Compound  Space group  Case  Functional  Remark  Result
In₆AlAs₄Sb₃  Cm  Mg(In) center (site 3 of 6), 1/18 substitution  HSE06  -  theoretical E_gap (HOMO-LUMO) 0.000 eV
Ti₃CoSi₂(100)  Pnnm  slab thickness = 12.6 Å  r2SCAN  -  magnetic moment per atom 0.17 μB/atom
Sc₆PtSe₅(010)  C2/m  slab thickness = 11.5 Å  r2SCAN  doubtful: the gap is so narrow that the bands may be crossed or inverted  theoretical lowest direct band-gap energy E_dir 0.075 eV
NiAu  -  (001) film, about 14 Å thick, with Ag for the outermost Au  LDA  -  DOS near E_F (about ±0.2 eV) 1.092 states/eV per atom; near-E_F spin polarization -53.38 %; largest on-site spin moment 0.421 μB